{"compound": "VCo3N", "space_group": "#221", "method": "revPBE", "DOS within ~0.2 eV of E_F [states/eV per atom]": 1.019, "degree of spin polarisation around E_F [%]": 35.85, "largest single-site spin moment (m_max) [μ_B]": 1.387}
{"compound": "WHfO4", "space_group": "#65", "system": "using the WTiO4 cell parameters", "method": "LDA", "DOS within ~0.2 eV of E_F [states/eV per atom]": 0.527}
{"compound": "Bh CoPt", "space_group": "P-6m2", "method": "revTPSS", "DOS within ~0.2 eV of E_F [states/eV per atom]": 0.930, "mean magnitude of the group velocity on the Fermi surface [10⁵ m/s]": 3.961, "degree of spin polarisation around E_F [%]": -62.82, "largest single-site spin moment (m_max) [μ_B]": 1.929, "experimental value": "CoPt (CuAuI type, P4/mmm): ordered moment 1.6 μB (for Co, ordered)"}
{"compound": "LiAgF3", "space_group": "#161", "method": "r2SCAN", "DOS within ~0.2 eV of E_F [states/eV per atom]": 0.501}
{"compound": "Co2PtSi6", "space_group": "#139", "method": "PBE", "DOS within ~0.2 eV of E_F [states/eV per atom]": 0.288}
{"compound": "ZrMoN2", "space_group": "P-3m1", "system": "+1.5% biaxial strain in the (11-20) plane", "method": "PBEsol", "DOS within ~0.2 eV of E_F [states/eV per atom]": 0.316}
{"compound": "ordered NbSe0.5Te1.5", "system": "two-dimensional crystal", "method": "PBEsol", "DOS within ~0.2 eV of E_F [states/eV per atom]": 0.909}
{"compound": "ordered Ga0.5Al0.5", "space_group": "#65", "method": "r2SCAN", "remark": "doubtful: the k-mesh, or the interpolation on it, may be too coarse", "DOS within ~0.2 eV of E_F [states/eV per atom]": 0.388, "mean magnitude of the group velocity on the Fermi surface [10⁵ m/s]": 15.41}
{"compound": "TaN", "space_group": "#194", "method": "r2SCAN", "DOS within ~0.2 eV of E_F [states/eV per atom]": 0.246}
{"compound": "SnGeAs2", "space_group": "I-42d", "method": "PBEsol", "DOS within ~0.2 eV of E_F [states/eV per atom]": 0.306}
{"compound": "CoPd3Ni2", "space_group": "#38", "method": "r2SCAN", "DOS within ~0.2 eV of E_F [states/eV per atom]": 0.959, "degree of spin polarisation around E_F [%]": -73.71, "largest single-site spin moment (m_max) [μ_B]": 2.226}
{"compound": "L12 Pt3Sn", "space_group": "Pm-3m", "system": "at 6 GPa", "method": "r2SCAN", "DOS within ~0.2 eV of E_F [states/eV per atom]": 0.269, "mean magnitude of the group velocity on the Fermi surface [10⁵ m/s]": 3.297}
{"compound": "ordered Ta1.5Nb1.5C2", "space_group": "#156", "method": "LDA", "remark": "doubtful: the average over energy may be far from the value at the Fermi level itself, and can even change the other way", "DOS within ~0.2 eV of E_F [states/eV per atom]": 0.649}
{"compound": "HfAu2", "space_group": "#139", "method": "r2SCAN", "DOS within ~0.2 eV of E_F [states/eV per atom]": 0.473, "mean magnitude of the group velocity on the Fermi surface [10⁵ m/s]": 3.266}
{"compound": "HfMo4N5", "space_group": "#12", "method": "PBEsol", "DOS within ~0.2 eV of E_F [states/eV per atom]": 0.372}
{"compound": "In2NAs", "space_group": "#115", "method": "PW91", "DOS within ~0.2 eV of E_F [states/eV per atom]": 0.154, "mean magnitude of the group velocity on the Fermi surface [10⁵ m/s]": 2.877}